* RuIr2Te6 [C2/m]: DFT (r2SCAN) calculated energy gap 0.0 eV
* V3Rh2 [I4/mmm], (001) surface: DFT (r2SCAN) specific surface energy 1.8 J m-2
* CNGS (Ca3Ga3NbSi2O14): hybrid DFT (HSE06) ΔEf -2.7 eV/atom
* MgZr3O [Cmcm], interstitial Co: DFT-PBEsol Co binding energy (one added atom) -0.75 eV, change in cell volume induced by one extra cobalt atom 6.8 Å3, Co-induced change in net cell magnetic moment (one atom added) 0.00 μB
* Ba5Cr5O14 [P-3m1]: DFT (r2SCAN) shear modulus of elasticity 52 GPa, Young modulus 133 GPa
* VO2(M), (011) facet: r2SCAN+U+rVV10 VBM depth below vacuum 6.5 eV
* In2GeTe [I-42d]: DFT (r2SCAN) ΔEf -0.2 eV/atom
* SbAsTeSe2 [R3m]: the study of doping limits (r2SCAN+rVV10, against HSE06's band edges) n-type pinning energy below the CBM 0.27 eV, Fermi-level limit for hole doping, measured upward from the top of the valence band -0.25 eV, max(n-type doping limit below CBM, p-type doping limit above VBM) 0.27 eV
* Ca7ScTa32O88 [P312]: DFT (r2SCAN) density ρ 7.61 g/cm^3, energy relative to competing phases 10 meV atom⁻¹, atomization energy per atom 7.29 eV/atom, density of states at the Fermi energy 0.15 per eV per atom
* Pd3Au5 (110) surface [Cmmm]: RPBE workfunction 5.0 eV
* TiAl3-type TaGa3 (112) surface: RPBE (remark: on (112), next to Ta) RPBE activation energy for H2* dissociation 0.16 eV, RPBE energy of the H2 dissociation transition state relative to the gas-phase molecule and clean surface -0.41 eV, RPBE dissociative adsorption energy of H2 (adjacent fragments) -0.57 eV
* SmVO4 [I4_1/a]: HSE06 with spin-orbit coupling where it matters, over all directions (remark: without spin-orbit coupling) me* 2.46 m0
* C-type Sc2O3, H_{i} center: the study of a defect (r2SCAN, against HSE06's band edges) formation energy of the defect with the Fermi level at mid-gap, under growth conditions that favour it 1.00 eV
* Pr5AgSn3 [P6_3/mcm]: r2SCAN+rVV10 mean atomic volume 30 Å3/atom
* Sr2PdIn3 [Cm]: DFT (r2SCAN) ΔEf -0.6 eV/atom
* YMoO3 (121) surface [Pnma]: the study of adsorption in HSE06 (starting from r2SCAN's structures) H adsorption energy (HSE06) -1.21 eV
* Zr4Pt2N [Fd-3m], (110) surface: DFT (r2SCAN) specific surface energy 2.2 J m-2
* Cd3BeSe4 [P-43m], Sb_{Se} center: the study of a defect (r2SCAN+rVV10, against HSE06's band edges, with one trapped carrier's self-interaction removed) formation energy of the defect with the Fermi level at mid-gap, under growth conditions that favour it 1.21 eV
* NiGaSn [F-43m]: r2SCAN, Reuss's bound at 300 K bulk modulus in the Reuss approximation at T = 300 K from the r2SCAN meta-GGA 99.9 GPa
* Ba24CuSn7O40 [I-4]: DFT (r2SCAN) mean atomic volume 19 Å3/atom
* cubic perovskite KPaO3: DFT (r2SCAN) (remark: no self-trapped carrier was found) hole self-trapping energy 0.00 eV
* Ca3Os4Si4 [I-43m]: DFT (r2SCAN) net magnetic moment μ 0.0 μB/atom
* CaGa2O4 [P2_1/c], Ni_{Ga} center: the study of a defect (r2SCAN, against HSE06's band edges) formation energy of the defect with the Fermi level at mid-gap, under growth conditions that favour it 1.25 eV
* Mg2MnNb2O8 [C2/c]: r2SCAN+U calculated energy gap Eg of the lithium-filled host 1.13 eV